| Compound | System | Method | Remark | Infrared intensity I$_⊥$ (per cell, field perpendicular to the surface plane) [km/mol] |
|---|---|---|---|---|
| α-cristobalite SiO2(101) with 4.9 single silanols per nm² | band of the rock of CH3 bonded to N (mixed with the bend of OH bonded to Si; antisymmetric N-C stretch of CH3 bonded to N; the 3rd highest in wavenumber of 3 such; one mode per cell) at the reacting site after the step O-H* + Mo(NMe2)4 → O-Mo(NMe2)3* + HNMe2, 1.6 nm² cell | GGA-PBEsol | not checked against measurements; the product may have lower forms | 1.4 |